Calculated properties

formula; system; functional; ground-state q_Bader(Ru) [e]; Bader charge of Ru with the core hole (hole charge included) [e]
bare Ru(0001); "surface Ru atom (bonded to 9 Ru, and to C of the adsorbate; 0.1 Å above the adsorbate-free surface's top heavy atom; one of 3 alike) beside intact adsorbed CF, coverage 0.99 per nm²"; r2SCAN on r2SCAN+rVV10 geometries; 0.10; -0.21